Simulation summary

Within MS2, PbSiAs2 (R3m, No. 160) is found to have a density of states within about 0.2 eV of the Fermi energy of 0.434 states/eV per atom and a mean Fermi speed of 6.874 10⁵ m/s.